Calculated properties

At the HSE06 hybrid DFT level, orthorhombic RhCo (Pnma, no. 62) (on the lattice of CoNi) (remark: doubtful: it relaxed to a cell whose proportions differ from the given one's by over 8%) shows a magnetic moment of 1.56 μ_B/atom. According to HSE06 hybrid DFT, trigonal Mo4Al2Nb3 (P-3m1, no. 164) has a cell volume per atom of 16.2 Å3/atom. According to r2SCAN meta-GGA, In2Sc3GaN6 (Pm) has an a of 5.566 Å, a cell length b of 3.204 Å, a unit-cell parameter c of 7.791 Å, a ρ_calc of 6.195 g/cc, a mean nearest-neighbour distance of 2.220 Å and an angle between the a and c axes of the conventional cell of 90.42 °. At the DFT (PBEsol) level, hexagonal Cu2Ba2PAs (P-6m2, no. 187) shows a reflectance R at λ = 589 nm of 40.61 %, a n(589 nm) of 3.274, an imaginary part of the refractive index at 589 nm of 1.945 and an imaginary part of the refractive index at 193 nm of 1.695. According to LAK, tetragonal Ba2Cs2PAs (P4mm, no. 99) has a cell volume per atom of 45.3 Å3/atom. According to DFT-LDA, Hf2CoAl3 (Cmmm) has a cell volume per atom of 15.8 Å3/atom. At the DFT (PBEsol) level, orthorhombic Sn3Pd (Pmmn, no. 59) (+1% biaxial strain in the (001) plane, other dimensions held) (remark: doubtful: the k-mesh, or the interpolation on it, may be too coarse) shows a density of states N(E) averaged over approximately E_F ± 0.2 eV of 0.457 states/eV per atom. According to r2SCAN meta-GGA, rhombohedral Cu2Pd4YSi (R-3m, no. 166) (-0.75% biaxial strain in the (0001) plane) has an a of 4.345 Å, a unit-cell parameter c of 22.23 Å, a ρ_calc of 9.182 g/cc, a mean nearest-neighbour distance of 2.518 Å, a minimum first-shell distance around Si of 2.329 Å and a largest Si–ligand distance in the first coordination shell of 2.612 Å. At the SCAN+rVV10 level, rhombohedral ordered In0.25Sc0.75N (R3m, no. 160) shows a cell volume per atom of 14.7 Å3/atom. According to PET-OMat-S (machine-learned potential), orthorhombic Mo2Zr3HfSi4 (Immm, no. 71) has an E_form of -0.79 eV per atom. At the DFT (PBEsol) level, orthorhombic Sn4InMg3 (Pmmm, no. 47) shows a density of states N(E) averaged over approximately E_F ± 0.2 eV of 0.443 states/eV per atom. At the DFT (PBEsol) level, tetragonal Ga4Co2Fe (I4/mmm, no. 139) (+1.2% biaxial strain in the (001) plane) (remark: doubtful) shows a density of states N(E) averaged over approximately E_F ± 0.2 eV of 0.621 states/eV per atom. At the PBEsol+SOC level, cubic AuNi4Tb (F-43m, no. 216) shows a density of states N(E) averaged over approximately E_F ± 0.2 eV of 1.560 states/eV per atom, a max. atomic spin moment m_s of 5.842 μ_B and a max. abs. orbital moment on a single atom of 1.179 μ_B. According to r2SCAN meta-GGA, tetragonal YSb2O4Cl (P4/mmm, no. 123) has a cell volume per atom of 15.6 Å3/atom. At the r2SCAN meta-GGA level, rhombohedral Al2Co4RuCr (R-3m, no. 166) shows a cell volume per atom of 11.9 Å3/atom. According to DFT (PBEsol), hexagonal Cu4Hf3SiGe (P-6, no. 174) has an E_form of -0.51 eV per atom.